Simulation summary

At the DFT (r2SCAN) level, intermetallic CoNiAu2Sn8 [I4/mmm, no. 139] shows a formation energy of -0.02 eV/atom.
According to DFT (r2SCAN), the (010) Ga2InPSb2 surface [Cm, no. 8] (film thickness 8.5 Å) has a conduction band minimum below the vacuum level of 3.82 eV.
According to DFT (PBEsol), intermetallic Co4RhNiAl6 [Imm2, no. 44] (remark: doubtful: the average over energy may be far from the value at the Fermi level itself, and can even change the other way) has a DOS within ~0.4 eV of EF of 0.505 states/eV per atom.
At the DFT (PBEsol) level, RbCdInI4Br2 [C2] shows an incompressibility of 12 GPa.
According to r2SCAN+SOC, the (110) surface of Mg5ZnGa4 [P4/mmm] (9.3 Å film) (remark: doubtful: it includes the strain energy of another functional's geometry) has a surface energy σ of 0.68 J/m^2.
At the DFT (PBEsol) level, the (100) surface of Cd2HgS2Te [I-4m2] (10.8 Å film) shows a surface energy σ of 0.28 J/m^2.
According to DFT (r2SCAN), a (100)-oriented slab of titanium niobium carbide Ti2NbC (thickness: approx. 10 Å, indexing: ordered cell) has a computed band gap of 0.00 eV.
According to hybrid DFT (HSE06), intermetallic Cu2In3 [P-3m1, no. 164] has a DOS within ~0.4 eV of EF of 0.293 states/eV per atom.
According to DFT-LDA, the (010) facet of nickel silver tin antimonide Ni3AgSn2Sb [Cm, no. 8] (film thickness 10.3 Å) (remark: doubtful: it includes the strain energy of another functional's geometry) has a surface energy σ of 1.24 J/m^2.
At the r2SCAN-L level, Nb2WB6 [R-3m] shows a computed band gap of 0.00 eV.
According to hybrid DFT (HSE06), the (110) surface of Cs2RbFeF6 [Fm-3m] (9.7 Å film) has a surface energy σ of 0.31 J/m^2.
At the DFT (PBEsol) level, the (10-11) facet of nickel hydride Ni2H [P-3m1, no. 164] (film thickness 9.6 Å) shows a DOS within ~0.2 eV of EF of 1.366 states/eV per atom, a degree of spin polarisation around EF of -61.11 % and a largest atomic spin magnetic moment of 0.432 Bohr magnetons.
At the DFT (r2SCAN) level, the (110) facet of titanium gallium carbide Ti3GaC [C2/m, no. 12] (film thickness 5.9 Å) shows a DOS within ~0.2 eV of EF of 0.667 states/eV per atom.
At the DFT (PBEsol) level, intermetallic ZrNbFe4 [F-43m, no. 216] shows a DOS within ~0.4 eV of EF of 1.217 states/eV per atom, a degree of spin polarisation around EF of -15.08 % and a largest atomic spin magnetic moment of 1.494 Bohr magnetons.
According to DFT (r2SCAN), the (10-10) facet of yttrium scandium nitride YScN2 [R-3m, no. 166] (film thickness 3.8 Å) has a computed band gap of 1.88 eV.
According to DFT (PBEsol), intermetallic IrRhNi2Al4 [R-3m, no. 166] has a volume of 12.6 Å3/atom.
At the DFT (PBEsol) level, Cu4Mg2Si2S2SbTe5 [P1, no. 1] (dopants far apart) shows a computed widest gap in the density of states around EF of 0.757 eV and a computed highest occupied to lowest unoccupied eigenvalue gap of 0.000 eV.
According to rVV10, a sheet of MnNiSTe [R3m] (2 layers) (remark: doubtful) has an E_vac − EF of 4.87 eV.
According to DFT (PBEsol), the (11-20) surface of Cd2In2O5 [R3m] (5.3 Å film) has a conduction band minimum below the vacuum level of 4.90 eV.
According to hybrid DFT (HSE06), the (010) surface of ScZrZn2 [Cmcm] (9.3 Å film) has a DOS within ~0.2 eV of EF of 0.757 states/eV per atom.
According to SG4, intermetallic Y3Pd4Ga4 [C2/m, no. 12] has a DOS within ~0.4 eV of EF of 0.554 states/eV per atom.
In experiments on undoped In2Ge2O7 (C2/m), the band gap is 4.43 eV. At the hybrid DFT (HSE06) level, Fe substituting for In in thortveitite-type In2Ge2O7 [C2/m] (1 in 8) shows a computed widest gap in the density of states around EF of 3.945 eV, a computed highest occupied to lowest unoccupied eigenvalue gap of 3.945 eV, a total magnetization of the cell of 5 Bohr magnetons and a largest atomic spin magnetic moment of 4.251 Bohr magnetons.
At the HSEsol level, the (110) intermetallic MnFe2CoNi2 surface [P4mm, no. 99] (film thickness 5.2 Å) shows an E_vac − EF of 4.38 eV.
According to DFT (r2SCAN), the (010) intermetallic Co3NiCu3 surface [Imm2, no. 44] (film thickness 5.2 Å) has a surface energy σ of 2.17 J/m^2.